According to transition-state theory on rev-vdW-DF2//r2SCAN+rVV10, MoO2Br2 adsorbed on a full inhibitor layer of bis(dimethylamino)dimethylsilane (bound by SiMe2(NMe2)2 → SiC4H12N* + C2H6N*; 1.3 per nm²), less one molecule per cell, on pristine W(110) (1.48 nm² slab cell, gas phase at 10 Pa) (remark: not checked against measurements; with estimated vibrations) has a log10 of the equilibrium fractional coverage by the intact molecule at 400 °C, ignoring reactions of 0.0.

According to transition-state theory on r2SCAN+rVV10, the reaction MoCp2H2 → MoH(C5H5)2* + H* (MoCp2H2 = bis(cyclopentadienyl)dihydridomolybdenum) on amorphous HfO₂ with 6.7 OH/nm² (1.19 nm² slab cell, gas phase at 10 Pa) (remark: this method missed its lab check on sticking probabilities; from a constrained structure, not a true saddle; one patch of a glass that a learned potential made; with estimated vibrations) has a log10 A (s⁻¹), reaction from the adsorbed state, 250 °C of 12.2 and a log10[k(250 °C)/s⁻¹] for the adsorbed precursor state reacting of -11.8.